Calculated properties

r2SCAN+rVV10 gives cubic CuBr (100) deposited on tetragonal ZnSiAs<sub>2</sub> (100), fit 3 a shortest interfacial contact distance of 2.28 angstrom.

r2SCAN gives a Pd<sub>3</sub>B/AlGaAs<sub>2</sub> (001) stack an interface energy of 0.45 J m⁻².

r2SCAN gives a Bi<sub>3</sub>Zr electrode on a-ZrO<sub>2</sub> (remark: a learned potential made the glass; this method failed a lab check: effective work function on HfO₂) an effective metal work function of 3.900 eV.

r2SCAN with HSE06 band edges gives an YIr/AlN (000-1) stack (remark: this method failed its lab check) an n-type Schottky barrier height of 2.70 eV and a p-type Schottky barrier height of 2.91 eV.

r2SCAN+rVV10 with HSE06 band edges gives cubic Si (110) on top of cubic AlSb (110) a valence band offset ΔE<sub>v</sub> (positive if lower in AlSb) of 0.23 eV and a conduction band offset ΔE<sub>c</sub> (positive if lower in AlSb) of -0.21 eV.

r2SCAN+rVV10 gives hexagonal Ho (10-11) deposited on orthorhombic P (010) a shortest interfacial contact distance of 2.61 angstrom and an interface dipole barrier of -1.30 eV.

r2SCAN+rVV10 gives tetragonal YSi<sub>2</sub> (001) deposited on orthorhombic AgCuS (010) a shortest interfacial contact distance of 2.41 angstrom and an interface dipole barrier of -0.82 eV.

r2SCAN with HSE06 band edges gives a crystalline Zr<sub>3</sub>TiN<sub>4</sub> electrode on a-HfO<sub>2</sub> (remark: a learned potential made the glass; doubtful) a p-type Schottky barrier height of 4.399 eV.